{"formula": "WRuCoNi intermetallic", "sg": "Pmmm", "xc": "r2SCAN+rVV10", "magnetic moment [μB per atom]": 0.27}
{"formula": "barium lanthanum ruthenium oxide Ba2LaRuO6", "sg": "R-3", "case": "(0001) biaxial strain, ε_∥ = +1.5%, ε_⊥ = 0", "xc": "HSE06", "remark": "not the ground state", "magnetic moment [μB per atom]": 0.30}
{"formula": "nickel metasilicate (NiSiO3)", "sg": "R-3", "case": "-2.25% strain applied along the [0001] axis", "xc": "HSE06", "magnetic moment [μB per atom]": 0.40}
{"formula": "vanadium lead oxide VPbO2", "sg": "R-3m", "xc": "r2SCAN+SOC", "magnetic moment [μB per atom]": 0.45}
{"formula": "manganese iron silicide Mn2FeSi", "sg": "F-43m", "xc": "HSE06", "remark": "not the ground state", "magnetic moment [μB per atom]": 2.71}
{"formula": "Fe3MgSn2", "sg": "P6/mmm", "xc": "r²SCAN", "magnetic moment [μB per atom]": 1.13}
{"formula": "rhombohedral lanthanum ferrite", "case": "(0001) plane strained biaxially by +1.2%", "xc": "r2SCAN+rVV10", "magnetic moment [μB per atom]": 0.99, "experiment": "unstrained LaFeO3 (orthorhombic perovskite, Pnma): saturation moment per atom = 0.0088 μB (single crystal, in a saturating field, weak ferromagnetic moment of canted antiferromagnet)"}
{"formula": "VCu3 intermetallic", "sg": "I4/mmm", "case": "cell parameters taken from VNi3", "xc": "optPBE-vdW", "magnetic moment [μB per atom]": 0.39}
{"formula": "zirconium niobium rhenium sulfide ZrNb2ReS8", "sg": "P3m1", "case": "(0001) biaxial strain, ε_∥ = +1.6%, ε_⊥ = 0", "xc": "v2-sregTM", "magnetic moment [μB per atom]": 0.06}
{"formula": "1T-vanadium disulfide", "case": "+2.4% strain applied along the [11-20] axis", "xc": "r2SCAN+D3(BJ)", "magnetic moment [μB per atom]": 0.33}
{"formula": "barium rhodium chloride BaRhCl6", "sg": "R-3m", "xc": "MS0", "magnetic moment [μB per atom]": 0.12}
{"formula": "Au2MnGeSe4", "sg": "I-42m", "xc": "SCAN", "magnetic moment [μB per atom]": 0.62}